Computed values

- BaSb2AlGaO7 (R3): MS2 (remark: doubtful: it includes the strain energy of another functional's geometry) ΔH_mix relative to BaSb2Al2O7 (R32) and BaSb2Ga2O7 (R32) 0.137 meV atom⁻¹